1. a-InGaZnO4 cooled at a rate of 3 × 10¹² K/s, O atom (bonded to 1 In, 1 Ga and 1 Zn at 1.86 to 2.08 Å), sample 3, generated by quenching, no defect introduced: r²SCAN (remark: such values missed their lab check; a learned potential made the glass) quadrupole coupling C_Q of ¹⁷O 4.38 MHz, field-gradient asymmetry η 0.29